Calculated properties

LDA predicts that NaBaTa2O6 (P4/mmm) has a volume of 13 Å³/atom.

r²SCAN gives trigonal La3As2S (P-3m1, trigonal) a volume of 28 Å³/atom.

LDA predicts that orthorhombic PtAl3 (Cmcm, orthorhombic) has a volume of 15 Å³/atom.

HISS gives tetragonal ordered Sn0.8Ge0.2Te (I4, tetragonal) a volume of 31 Å³/atom.